Simulation summary

Formula, Symmetry, System, Functional, Calculated band gap [eV]
Y6S11, P2/c, -, r²SCAN+rVV10, 0.50
Ti3Ge, P4_2/n, NM calculation, r2SCAN, 0.00
Ti2Si, P6_3/mmc, -, r2SCAN, 0.00
tetragonal NbO(PO4), -, -, r2SCAN, 3.82
Hf3Te5, P-3, -, r²SCAN+rVV10, 0.00
Ir2Sb3O4, P2_1/c, NM calculation, r²SCAN+rVV10, 0.00
YMo3(BO3)4, R32, -, r²SCAN+U, 4.24
Ba4SiP4, P-43n, -, an optimally tuned hybrid with spin-orbit coupling, 1.92
SrCaSi, Pnma, -, HSE06, 0.86
CuAl3O6, R32, -, r2SCAN, 0.92
BaFe2O3, I41/amd, -, HSE06, 1.93
HgCdO2, Pnnm, -, HSE06, 2.40